First-principles data

When the third transition state in the aqueous cleavage of the Sc-O bond of Sc(OH)2(H2O)-OSi(OH)3 (a cluster model of a silicate of Sc) by F⁻ (3 further explicit waters, etchant at 1 mol/L, a path on which the metal first binds the new group; at this point: Sc-O breaks) is calculated with B3LYP-D4/C-PCM, the length of the Sc–O bond to the leaving group is 3.013 Å and the abs(ν_imag) is 52 cm-1.
We ran B3LYP-D4/C-PCM on the second TS in the aqueous Sc-O bond-breaking reaction between H3PO4 and the ScF2(H2O)-OSc(OH)2(H2O) cluster model of Sc2O3 (3 further explicit waters, etchant at 1 mol/L, a path on which the metal first binds the new group; at this point: H transfer) and found that its length of the Sc–O bond to the leaving group is 2.243 Å and its abs(ν_imag) is 719 cm-1.